Computed values

[PBEsol on HSE06 geometries] a-ZrO2-coated a-Al2O3, O vacancy (charge +2; 3.0 Å into the amorphous Al2O3 from the interface; nearest its centre are O at 1.7 Å, Al at 2.1 Å and Al at 2.3 Å) in a stack (remark: atoms' shifts narrowly missed their lab check; one small model of the interface; includes a wider rearrangement of the stack): initial-state contribution to the defect-induced Al 2p binding-energy shift of an atom 2.9 Å from the defect's center = 0.47 eV, initial-state contribution to the defect-induced O 1s binding-energy shift of an atom 3.0 Å from the defect's center = 0.92 eV, initial-state contribution to the defect-induced O 1s binding-energy shift of an atom 3.3 Å from the defect's center = 0.13 eV, change in Al 2p binding energy on introducing the defect (initial-state model, single atom, lower in value of 2 kinds of site 3.4 Å from the defect centre) = 0.19 eV, defect-induced initial-state Al 2p binding-energy shift for one atom 3.4 Å from the defect center (higher-valued of 2 site types at that distance) = 0.31 eV
[PBEsol on HSE06 geometries] a-Al2O3-coated a-InGaZnO4, O vacancy with 2 N in place of 2 O beside it (charge +6; 0.1 Å into the amorphous Al2O3 from the interface; nearest its centre are N at 0.4 Å, N at 0.9 Å and Al at 2.3 Å) in a stack (remark: atoms' shifts narrowly missed their lab check; one small model of the interface; includes a wider rearrangement of the stack; an unsure alignment; atoms move off their sites): initial-state contribution to the defect-induced Al 2p binding-energy shift of an atom 2.3 Å from the defect's center = 2.32 eV, initial-state contribution to the defect-induced O 1s binding-energy shift of an atom 2.3 Å from the defect's center = 0.84 eV, initial-state contribution to the defect-induced O 1s binding-energy shift of an atom 2.8 Å from the defect's center = 2.15 eV, initial-state contribution to the defect-induced O 1s binding-energy shift of an atom 2.9 Å from the defect's center = 0.31 eV, initial-state contribution to the defect-induced In 3d binding-energy shift of an atom 3.0 Å from the defect's center = 1.40 eV, initial-state contribution to the defect-induced O 1s binding-energy shift of an atom 3.0 Å from the defect's center = 2.11 eV